Calculated properties

Crystal	Theory	Base-10 logarithm of the forward reaction rate constant in s⁻¹ at 200 °C	Base-10 logarithm of the forward reaction rate constant in s⁻¹ at 300 °C	Base-10 logarithm of the forward reaction rate constant in s⁻¹ at 400 °C	log10 of the reverse rate coefficient in s⁻¹ per surface site at 300 °C, for unit coverages of the reacting species
AlFI* → AlI* + F* on Al/Ni-terminated NiAl(110)	harmonic transition-state theory on RPBE//rev-vdW-DF2	5.9	7.1	8.0	12.0